Calculated properties

Task: estimate the r²SCAN+rVV10 result for the reaction Zn-O-H* + SiH3(NiPr2) → Zn-O-SiH3* + HNiPr2 (next cycle's ligand exchange; following O-H* + ZnMe2 → O-ZnMe* + CH4 and then O-ZnMe* + H2O → O-Zn(OH)* + CH4; the grafted Zn is bonded to one O and one OH of the surface) on (101) face of α-cristobalite (SiO2) bearing 4.9 single silanols (≡Si–OH) per square nanometre (slab area 1.63 nm² per cell) (remark: the reference surface relaxed to a lower form).
Answer: zero-point vibrational energy (ZPVE) correction to the barrier from the adsorbed state 0.04 eV, ΔE_ZPE of the TS, referenced to infinitely separated reactants 0.04 eV, ZPE correction to the pre-reaction adsorption energy -0.01 eV and zero-point energy correction to the reaction energy (separated reactants to separated products) 0.01 eV

Q: What does r²SCAN+rVV10 give for the reaction SiCl2* → SiCl* + Cl* (decomposition of an adsorbed fragment; the group's Cl moves to a surface Ge atom that is two bonds from its site) bridging the two atoms of one dimer (Ge and Ge) on otherwise clean Ge(001)-2×1 (2.56 nm² cell)?
A: The ZPE contribution to the activation energy is -0.02 eV and the change in the calculated reaction energy on including ZPE is -0.01 eV.